{"formula": "NbB5O10", "sg": "P21/c", "xc": "r2SCAN", "electron mass (at 20° from c) [m_e]": 5.6, "electron mass (at 20° from the normal to the bc plane) [m_e]": 6.7, "electron mass (along b) [m_e]": 19}
{"formula": "PdPtSbO6", "sg": "C2/c", "xc": "r2SCAN", "field gradient Vzz (Sb) [×10²¹ V/m²]": 7.39, "field gradient's asymmetry (Sb)": 0.48, "quadrupole coupling size (Sb) [MHz]": 97.0, "highest NQR line (Sb) [MHz]": 27.9}
{"formula": "Cs3UNp2Se6", "sg": "C2/m", "xc": "r²SCAN+rVV10", "magnetic moment [μB per atom]": 0.92}
{"formula": "Ge2VF8", "sg": "P-1", "xc": "HSE06", "sizes of the largest moments within atomic spheres (V) [μB]": 0.77}
{"formula": "Mn4SnO8", "sg": "C2/m", "xc": "r²SCAN+U", "largest spin moment within a sphere [μB]": 3.37}
{"formula": "BaCuMgSe3", "sg": "Cmcm", "xc": "r2SCAN", "bulk modulus [GPa]": 46}
{"formula": "TiAuIn", "sg": "P63/mmc", "xc": "r2SCAN", "interband ε2 (3 eV)": 14, "interband ε2 (5 eV)": 8.5}
{"formula": "Ti2FeIr2AuAl2", "sg": "P-4m2", "xc": "r2SCAN", "states at the Fermi level [per eV per atom]": 0.46}
{"formula": "Ti4Co5In", "sg": "P4/mmm", "xc": "r2SCAN", "mean Bader basin volume (Ti) [Å³]": 9.8, "mean Bader basin volume (Co) [Å³]": 16.1, "mean Bader basin volume (In) [Å³]": 17.2}
{"formula": "Na4MnCr3Se8", "sg": "R-3m", "xc": "r2SCAN", "volume [Å³ per atom]": 20.9}
{"formula": "FePd", "sg": "Pmma", "xc": "r2SCAN", "mean interband ε2 from 800 to 2500 nm": 24}
{"formula": "GeS", "sg": "P63mc", "xc": "r²SCAN+rVV10", "field gradient Vzz (Ge) [×10²¹ V/m²]": -9.45, "field gradient's asymmetry (Ge)": 0.00, "quadrupole coupling size (Ge) [MHz]": 44.8, "highest NQR line (Ge) [MHz]": 7.46, "field gradient Vzz (S) [×10²¹ V/m²]": -3.51, "field gradient's asymmetry (S)": 0.00}